Within r²SCAN, tetragonal Li2SrSnS4 (I-42m) is found to have a ΔH_f of -1.43 eV/atom.
Within PBEsol, PaCo3B2 (P6/mmm) is found to have a ΔH_f of -0.60 eV/atom.
ZnGa4P4S (Imm2) was studied in r²SCAN, where its ΔH_f equals -0.59 eV/atom.
Within r2SCAN+rVV10, monoclinic YBC (C2/m) is found to have a ΔH_f of -0.59 eV/atom.
Within r2SCAN+rVV10, triclinic S3O8 (P1) is found to have a ΔH_f of -1.08 eV/atom.
Within r²SCAN, cubic La3CuCl3 (Pm-3m) is found to have a ΔH_f of -1.66 eV/atom.
rhombohedral ordered Na0.625Li0.375NbO3 (R3) (spin-paired calculation) was studied in r²SCAN, where its ΔH_f equals -2.75 eV/atom.
monoclinic Sc(SCN)2Cl (C2/m) was studied in r2SCAN+D4, where its ΔH_f equals -0.67 eV/atom.